According to r2SCAN+rVV10 + transition-state theory with a kT/h prefactor, a Si dangling bond (backed by three O) near the interface of SiO2 on Si0.75Ge0.25(001) strained to Si (3.6 Å into the amorphous SiO2 from interface 2, total charge 0, reaction: Si• + H2O → Si-OH + H) (remark: one path at one site in one model; the bonds that change differ from those named; the released atom ends up bonded, not free; more than one step, with one saddle converged; not checked against measurements) has a log10 of the zero-point-corrected reverse rate per second (at 125 °C) of -8.9 and a log10 of the zero-point-corrected reverse rate per second (at 400 °C) of 0.2. At the HSE06 level, a zinc dopant on an aluminum site in cubic Al4 As1 Sb3 in P-43m (an ordered alloy) shows a distance from the Zn atom to its nearest neighbour, As (charge 0) of 2.46 Å, a displacement of the Zn atom from the lattice site (charge 0) of 0.12 Å, a distance from the Zn atom to its nearest neighbour, As (charge -1) of 2.51 Å and a displacement of the Zn atom from the lattice site (charge -1) of 0.01 Å. According to rev-vdW-DF2 on r2SCAN+rVV10 geometries, one Y atom on free-standing monolayer 1T-PtS2 with two S vacancies, one in each face and as close as they can be (remark: the same calculation in r2SCAN+rVV10 missed its lab check; the empty opening is metastable; a lower state that displaces an atom of the sheet isn't counted) has a binding energy (at its deepest site, against the free atom, positive if bound) of 7.14 eV and an energy relative to an adatom on the pristine sheet (at its deepest site) of -2.63 eV. According to r2SCAN+rVV10//rev-vdW-DF2, the reaction HCOOH* → HCOO* + H* on Mo(110) precovered with 4.5 N(CH3)2 per nm² (1.12 nm² cell) (remark: the same calculation in rev-vdW-DF2 missed its lab check on clean surfaces' barriers; the layer rearranges into a higher form than its reference, and a lower one may exist; the barrier may be too high, as the path starts above the reactants' lowest state) has an activation barrier from the adsorbed reactant of 0.52 eV. At the r2SCAN molecular dynamics level, a recoiling B atom in BN in F-43m (bonded to 4 N, 184-atom cell at 0 K, kicked about 3° off [-1-1-1], 68° from pointing at a bonded neighbour, on a line that passes 0.2 Å from the N atom 4.7 Å ahead, one trajectory after a recoil of 61.6 eV) shows a potential energy over the perfect crystal's (at 2.04 fs) of 4.17 eV, a potential energy over the perfect crystal's (at 3.07 fs) of 7.52 eV, a potential energy over the perfect crystal's (at 4.5 fs) of 12.62 eV, a potential energy over the perfect crystal's (at 6.78 fs) of 18.21 eV, a potential energy over the perfect crystal's (at 10.09 fs) of 17.17 eV and a potential energy over the perfect crystal's (at 15 fs) of 37.04 eV. At the harmonic transition-state theory on r2SCAN+rVV10//rev-vdW-DF2 level, the Mo(NH)I2(ad) → Mo(HI)NI(ad) step on the Mo/N termination of β-Mo2N(001) (remark: the same calculation in rev-vdW-DF2 missed its lab check on barriers; the path's real top is probably higher; only an estimate, as no saddle converged) shows a log10 of the backward rate constant in s⁻¹ (300 °C) of 12.8. At the optB86b-vdW on r2SCAN geometries level, aluminum diffusing by the vacancy mechanism in cubic C1 Hf1 in Fm-3m (on Hf's site, paired with a vacancy of Hf) (remark: not checked against measurements; a lower path may be missing; activation energies built on it missed their lab check) shows a migration barrier (in all three dimensions) of 4.89 eV and a top of the highest hop in which the guest moves (above the lowest guest-vacancy pair) of 3.38 eV. At the ωB97M-V with measured sublimation enthalpies and rev-vdW-DF2's formation energy of the solid level, the reaction Co(CO)4(g) + 2 SiH3CH3(g) → CoSi2(s) + 4 CO(g) + 2 H2(g) + 2 CH4(g), per Co(CO)4 consumed (remark: this method missed its lab check) shows a reaction enthalpy at 298 K of -2.04 eV. According to HSE06, C_O + H near the interface of amorphous HfO2 on amorphous InGaZnO4 (0.9 Å into the amorphous InGaZnO4 from interface 1) (remark: one site in one model; includes a wider rearrangement of the stack; an unsure charge correction; not checked against measurements) has a binding energy (positive if bound) relative to interstitial H 5.8 Å into the amorphous InGaZnO4 (Fermi level at the CBM of amorphous InGaZnO4) of -0.87 eV. According to HSE06, a cobalt dopant on a hafnium site in Hf1 O4 Zr1 in Pc (polar orthorhombic phase, Hf and Zr in alternate (001) planes, charge 0, spin 5/2, about C1 symmetry, nucleus: Zr with 7 O at 2.05 to 2.29 Å, 3.65 Å from the atom with the most spin) (remark: not checked against measurements; a lower, rearranged state exists) has a quadrupole coupling eQVzz/h of ⁹¹Zr of 20.9 MHz and a field-gradient asymmetry η of 0.56. According to PBEsol ΔSCF on r2SCAN+rVV10 geometries, a surface Pt atom (bonded to 9 Pt, and to O of the adsorbate; 0.1 Å above the adsorbate-free surface's top heavy atom; one of 3 alike) beside intact adsorbed RuO4 on bare (111)-oriented platinum surface (coverage 0.94 per nm²) (remark: its lab check passed, but had no case like this) has a core-level Pt 4f7/2 binding energy (from the Fermi level, calibrated to one measured line) of 71.31 eV and a core-level Pt 4f7/2 binding-energy shift (relative to the substrate's own line) of 0.25 eV. At the r2SCAN level, Ti substituting for Sc at the coincidence interface of Al3Sc(111) with N-terminated WC-type TaN(0001) (one solute atom per 0.87 nm², matched at 1:4 surface cells, rotated by 0°, TaN strained by -1.6% and -1.6%) (remark: not checked against measurements; an idealized interface, with no sites tried inside the TaN) shows a segregation energy from a substitutional site in bulk Al3Sc (negative if bound) (most stable site) of 0.02 eV.